## Pm-3m Ti3AlN(100) on Fm-3m SrO(100)
r²SCAN+rVV10 results
minimum interfacial distance: 2.13 Å
interfacial dipole energy: 3.09 eV

## junction between In$_{0.75}$Ga$_{0.25}$As and In$_{0.5}$Ga$_{0.5}$As$_{0.875}$P$_{0.125}$, (001) orientation, at the in-plane lattice constant of In$_{0.5}$Al$_{0.5}$As
HSE06 + SOC results
conduction-band offset (second layer minus the first layer): 0.208 eV
valence-band offset (first layer minus the second layer): 0.104 eV
computed band gap E$_{g}$ of the first layer: 0.450 eV
computed band gap E$_{g}$ of the second layer: 0.762 eV

## trigonal MgBr$_{2}$(0001)/rhombohedral RbLaSe$_{2}$(0001) heterojunction
r²SCAN+rVV10 with HSE06 band edges results
valence-band offset (film minus the substrate): -5.13 eV
conduction-band offset (film minus the substrate): -2.54 eV

## Rh$_{3}$Mg–amorphous HfO$_{2}$ interface
DFT-r2SCAN results
remark: a learned potential made the glass
work function Φ of the detached electrode: 3.71 eV
rigid work of separation: 2.53 J/m²

## orthorhombic ZrGe$_{2}$(010) on tetragonal ZrO$_{2}$(100)
r²SCAN+rVV10 with HSE06 band edges results
remark: this method failed a lab check: a barrier's change between two metals on one substrate
electron barrier height: 1.18 eV
hole barrier height: 4.52 eV

## double perovskite Ba$_{2}$InSbO$_{6}$
DFT-r2SCAN results
ρ: 7.08 g/cm^3
formation energy ΔE$_{cp}$ relative to the most competing phases: -73 meV per atom
cohesion energy: 5.02 eV atom⁻¹
experimental value: Ba2InSbO6 (tetragonal): density 7.33 g/cm³

## V$_{6}$Ga$_{2}$H [I4/mmm, tetragonal]
r²SCAN+rVV10 results
work of adhesion to Zn(0001) (r2SCAN+rVV10): 3.32 J/m²

## Zn(OH)2 [P212121]
r²SCAN+rVV10 results
ρ: 3.21 g/cm^3
formation energy ΔE$_{cp}$ relative to the most competing phases: 8 meV per atom
cohesion energy: 3.71 eV atom⁻¹
experimental value: density 3.03 g/cm³

## interface between amorphous Al$_{0.7}$Ca$_{0.3}$O$_{1.35}$ and GaN
DFT-r2SCAN results
remark: a learned potential made the glass
dielectric film density: 2.72 g/cm^3
insulator's high-frequency relative permittivity ε$_{∞}$: 2.65

## 2D heterostructure GeBi$_{2}$Te$_{4}$/SnS
HSE06 with r²SCAN's spin-orbit shift results
computed band gap E$_{g}$ of the bottom layer: 2.13 eV

## cubic NaBr(100)/cubic Si(100) heterojunction, lattice match 3
r²SCAN+rVV10 with HSE06 band edges results
valence-band offset (film minus the substrate): -2.67 eV
conduction-band offset (film minus the substrate): 1.55 eV

## cubic Mg$_{2}$Si(110)/rhombohedral RbHoSe$_{2}$(10$\bar{1}$4) junction
r²SCAN+rVV10 results
work of separation W$_{sep}$: 0.802 J/m²
minimum interfacial distance: 2.71 Å
interfacial dipole energy: 1.50 eV

## TiTaC2 [R-3m]
DFT-r2SCAN results
G-modulus: 223 GPa
Young modulus: 536 GPa

## hexagonal Ti$_{2}$AlN(0001) on hexagonal MoS$_{2}$(0001)
r²SCAN+rVV10 with HSE06 band edges results
remark: this method failed a lab check: a barrier's change between two metals on one substrate
electron barrier height: 0.767 eV
hole barrier height: 0.679 eV

## cubic LaSn$_{3}$(110)/cubic AlAs(110) junction
r²SCAN+rVV10 results
minimum interfacial distance: 2.72 Å
interfacial dipole energy: -0.581 eV

## junction between Zn$_{0.3125}$Cd$_{0.6875}$Se and Zn$_{0.25}$Cd$_{0.4375}$Mg$_{0.3125}$S$_{0.6875}$Se$_{0.3125}$, (001) orientation, at the in-plane lattice constant of InP
HSE06 + SOC results
conduction-band offset (second layer minus the first layer): 0.413 eV
valence-band offset (first layer minus the second layer): 0.507 eV
computed band gap E$_{g}$ of the first layer: 1.56 eV
computed band gap E$_{g}$ of the second layer: 2.48 eV